{"formula": "GaIn2Pd8", "sg": "Immm, #71", "xc": "r2SCAN meta-GGA", "energy of formation [eV/atom]": -0.47}
{"formula": "Br5Na2Sn", "sg": "Cmcm, #63", "xc": "r²SCAN+rVV10", "mean Bader basin volume (Na) [Å³]": 9.8, "mean Bader basin volume (Sn) [Å³]": 18.8, "mean Bader basin volume (Br) [Å³]": 41.4}
{"formula": "Sc4MgAgAl2", "sg": "R-3m", "xc": "r2SCAN meta-GGA", "mean Bader charge (Sc) [e]": 1.34, "mean Bader charge (Mg) [e]": 1.20, "mean Bader charge (Ag) [e]": -1.63, "mean Bader charge (Al) [e]": -2.46}
{"formula": "Au2Sb", "sg": "C2/m, #12", "xc": "r2SCAN meta-GGA", "electrons per atom (filled shells, Au 5d)": 9.7, "band centre from the Fermi level (filled shells, Au 5d) [eV]": -4.58, "electrons per atom (filled shells, Sb 5s)": 1.9, "band centre from the Fermi level (filled shells, Sb 5s) [eV]": -9.34, "electrons per atom (filled shells, Sb 5p)": 3.4, "band centre from the Fermi level (filled shells, Sb 5p) [eV]": -3.61}